HSE06 predicts that VAg3Se4 in P-43m has a theoretical minimum direct band gap of 1.81 eV and a theoretical Eg (with SOC) of 1.55 eV.

HSE06 predicts that PuGeF7 in P21 has a theoretical minimum direct band gap of 3.67 eV.